Pca2₁ Hf0.25Zr0.75O2 with 12.5% Al on cation sites, compensated by vacancies on 3.12% of O sites (0 GPa, one Zr21Hf7Al4O62 quasirandom supercell, spatially uniform +P to −P switching, tetragonal pathway) was studied in HSE06 on r2SCAN+rVV10 geometries (remark: not checked against measurements; a more distorted form of the stress-free polar phase is lower; the tetragonal structure is distorted; the reversed state isn't stable), where its barrier to reach the tetragonal phase equals 6.6 meV per formula unit. Pca2₁ Hf0.5Zr0.5O2 with 12.5% Gd on cation sites, compensated by vacancies on 3.12% of O sites ((111) epitaxial film, biaxial strain of 0%, alloy modelled by one Hf14Zr14Gd4O62 SQS, spatially uniform switching via a tetragonal structure) was studied in r2SCAN+rVV10 (remark: not checked against measurements; the tetragonal structure is distorted; the reversed state isn't stable), where its barrier to reach the tetragonal phase equals 21.3 meV per formula unit.